Cd₃HgS₂Se₂ (#156), on the lattice of HgZn3S2Se2
functional: HSE06
computed smallest direct gap: 1.536 eV

GaIn₃PAs₃ (#25), +1.5% uniaxial strain along [100], other dimensions held
functional: LAK
computed smallest direct gap: 0.435 eV

Si₂GeO₆ (#21), -2% biaxial strain in the (001) plane
functional: HSE06@PBE
computed smallest direct gap: 6.665 eV

bismuth telluride (#166), -0.75% biaxial strain in the (0001) plane
functional: PBE+D3(BJ)
computed smallest direct gap: 0.276 eV
observed: unstrained Bi2Te3 (R-3m): smallest direct gap = 0.18 eV

bismite (bismuth oxide), -1.5% biaxial strain in the (010) plane
functional: PBEsol
computed smallest direct gap: 2.324 eV
observed: unstrained Bi2O3 (β, tetragonal, P-421c): band gap = 2.58 eV

magnesium cadmium zinc telluride (Mg₂CdZnTe₄) (#6)
functional: HSE06@PBE
computed smallest direct gap: 2.096 eV

NaBS2 (P21/c)
functional: HSE06@PBE
computed smallest direct gap: 3.162 eV

ordered Cd₀.₇₅Zn₀.₂₅Br₂, isolated sheet, on the lattice of Cd3ZnCl8
functional: HSE06@PBE
computed smallest direct gap: 4.657 eV

scandium oxysulfide (#194), +1.5% uniaxial strain along [1-100]
functional: GW (G₀W₀@PBEsol)
computed smallest direct gap: 4.113 eV

indium gallium aluminum oxide (InGa₂AlO₆) (#8), at 3 GPa
functional: LDA
computed smallest direct gap: 1.719 eV

lithium niobium bismuth oxide (Li₂NbBiO₆) (#148)
functional: PBE0@PBE
computed smallest direct gap: 3.988 eV

ordered Mg₀.₅Zn₀.₅S (#8), -1.2% biaxial strain in the (001) plane
functional: PBEsol
computed smallest direct gap: 2.740 eV

InSbI6 (R3)
functional: HSE06@PBE
computed smallest direct gap: 2.292 eV

ordered MoS₁.₅Te₀.₅ (#156), +1% uniaxial strain along [11-20]
functional: LDA
remark: doubtful: the gap is so narrow that the bands may be crossed or inverted
computed smallest direct gap: 0.972 eV

P2Se5 (Fdd2)
functional: HSE06
computed smallest direct gap: 1.323 eV

CLLC (#123), -3% biaxial strain in the (001) plane
functional: r2SCAN0
computed smallest direct gap: 6.000 eV

strontium iodide (#225), +3% biaxial strain in the (001) plane, other dimensions held
functional: HSE06@PBE
computed smallest direct gap: 3.994 eV

lithium arsenate (#139), on the lattice of Li3TaO4
functional: PBEsol
remark: doubtful
computed smallest direct gap: 1.820 eV

ordered Hf₀.₇₅Zr₀.₂₅O₂ (#25), -2.4% biaxial strain in the (100) plane
functional: PBE
computed smallest direct gap: 4.379 eV

indium vanadium carbide (InVC₂) (#160), +4.5% biaxial strain in the (11-20) plane, other dimensions held
functional: PBE
computed smallest direct gap: 1.062 eV

InS (P-6m2), +3% biaxial strain in the (0001) plane, other dimensions held
functional: B3PW91
computed smallest direct gap: 1.409 eV
observed: unstrained InS (β, orthorhombic): smallest direct gap = 2.58 eV

sodium barium bismuth oxide (NaBa₃BiO₆) (#167), +2% uniaxial strain along [1-100]
functional: PBE
computed smallest direct gap: 2.239 eV

ordered Ga₀.₅Al₀.₅N (#156), +1% biaxial strain in the (11-20) plane
functional: GW (G₀W₀@PBE)
computed smallest direct gap: 4.089 eV

HfS3, sheet, +0.8% biaxial strain in its plane
functional: HSE06
computed smallest direct gap: 2.035 eV